Within DFT-r2SCAN, CuPb2Bi2 (space group P4/mnc) (no spin) is found to have a density of 10.68 g/cm³, a cohesive energy of 2.69 eV/atom and a states at Fermi level of 0.422 per eV per atom.
Within DFT-r2SCAN, Mg4Rh7P6 (space group Im-3m) is found to have a shear modulus of 83 GPa and a Young's modulus of 213 GPa.